Calculated properties

| crystal | system | theory | remark | result |
|---|---|---|---|---|
| dissociation of adsorbed SiH3CH3 into adsorbed SiH2CH3 and H on I-covered, Si-terminated tetragonal MoSi2(112) (5.6 I nm⁻²) | A = 1.24 nm² | r²SCAN+rVV10//rev-vdW-DF2 | the same calculation in rev-vdW-DF2 missed its lab check on clean surfaces' barriers; the layer rearranges into a higher form than its reference, and a lower one may exist; the surface itself rearranges; the barrier may be far too high, as the path may not begin at the reactant's lowest pose; the search may have missed a lower arrangement of the layer | reverse activation barrier from the separately adsorbed products 1.05 eV |
| the reaction CH3CH2I* → CH2CH2I* + H* on Ir(111) precovered with 1.9 (MeCp) per nm² | 1.61 nm² cell | RPBE//rev-vdW-DF2 | further bonds break past the saddle | reverse activation barrier from the separately adsorbed products 0.21 eV |
| adsorbed N2O → adsorbed NO + adsorbed N on Ru(0001) bearing 3.1 Me-amd ligands per nm² | 1.59 nm² cell, Me-amd: N,N'-dimethylacetamidinate | rev-vdW-DF2 | this method missed its lab check on clean surfaces' barriers; the layer rearranges into a higher form than its reference, and a lower one may exist | reverse activation barrier from the separately adsorbed products 2.49 eV |
| the reaction Si3H8* → SiH3SiH2* + SiH3* on Si-terminated NbSi2(10-12) precovered with 3.9 N(CH3)2 per nm² | 1.53 nm² cell | RPBE//rev-vdW-DF2 | the surface itself rearranges; the layer rearranges into a higher form than its reference, and a lower one may exist; an adsorbed state may be short-lived; only an estimate, as no saddle converged | reverse activation barrier from the separately adsorbed products 1.57 eV |
| reaction of adsorbed N2H4 with adsorbed I to give adsorbed NH2NH and adsorbed HI on Mo(110) pre-covered with 5.3 I atoms per nm² | A = 1.12 nm² | rev-vdW-DF2 | this method missed its lab check on clean surfaces' barriers; the barrier may be too high, as the path starts above the reactants' lowest state | reverse activation barrier from the separately adsorbed products 0.94 eV; energy of the transition state less that on the clean surface, both relative to the gas 1.01 eV |
| SiH2I2* dissociating to SiHI2* + H* on Ni/Si-terminated NiSi(111) at 1.3 iPr-amd/nm² | 1.54 nm² cell, iPr-amd: N,N'-diisopropylacetamidinate | rev-vdW-DF2 | this method missed its lab check on clean surfaces' barriers | reverse activation barrier from the separately adsorbed products 1.29 eV |
| BH3* → BH2* + H* on acac-precovered Rh(211) (1.7 acac/nm²) | 1.78 nm² cell, acac: acetylacetonate | rev-vdW-DF2 | this method missed its lab check on clean surfaces' barriers; an adsorbed state may be short-lived | reverse activation barrier from the separately adsorbed products 0.48 eV |
| surface reaction Si3H8* → SiH3SiH2SiH2* + H* on CoSi (100), Co/Si-terminated, carrying 1.9 EtCp per nm² beforehand | A = 1.56 nm² | rev-vdW-DF2 | this method missed its lab check on clean surfaces' barriers; the barrier may be too low, as DFT didn't follow the whole path | reverse activation barrier from the separately adsorbed products 1.06 eV; energy of the transition state relative to the gas-phase reactant -2.43 eV |
| the reaction HI* → H* + I* on Si-terminated tetragonal WSi2(112) precovered with 14.5 O per nm² | 1.24 nm² cell | optB88-vdW//rev-vdW-DF2 | the same calculation in rev-vdW-DF2 missed its lab check on clean surfaces' barriers; the surface itself rearranges; the layer rearranges into a lower form than its reference; the layer has a lower arrangement that the search missed; the barrier may be too high, as the path starts above the reactants' lowest state; the layer rearranges into a higher form than its reference, and a lower one may exist; may include a further rebuilding of the surface | reverse activation barrier from the separately adsorbed products 2.89 eV |
| reaction H2O* + O* → 2 OH* on Ni-terminated δ-Ni2Si(100) (axes b < a < c) precovered with 15.3 Si per nm² | A = 1.05 nm² | RPBE//rev-vdW-DF2 | the top lies below the separated reactants or products | reverse activation barrier from the separately adsorbed products 0.31 eV; energy of the transition state less that on the clean surface, both relative to the gas -1.55 eV |
| reaction SiH3CH3* → CH3* + SiH3* on Ru/Si-terminated CsCl-type RuSi(110) precovered with 2.1 tmm per nm² | 0.97 nm² cell, tmm: trimethylenemethane | r²SCAN+rVV10//rev-vdW-DF2 | the same calculation in rev-vdW-DF2 missed its lab check on clean surfaces' barriers; the surface itself rearranges | reverse activation barrier from the separately adsorbed products 1.74 eV; energy of the transition state relative to the gas-phase reactant 0.46 eV; energy of the transition state less that on the clean surface, both relative to the gas 0.86 eV |
| decomposition of surface-bound Si3H8 to surface-bound SiH3SiHSiH3 and H on Si-terminated MnP-type RhSi(011) (b < a < c) bearing a Cl precoverage of 8.8 per nm² | A = 1.58 nm² | r²SCAN+rVV10//rev-vdW-DF2 | the same calculation in rev-vdW-DF2 missed its lab check on clean surfaces' barriers; an adsorbed state may be short-lived; the barrier may be far too high, as the path may not begin at the reactant's lowest pose; the layer rearranges into a higher form than its reference, and a lower one may exist; the barrier may be too low, as DFT didn't follow the whole path | reverse activation barrier from the separately adsorbed products 2.23 eV |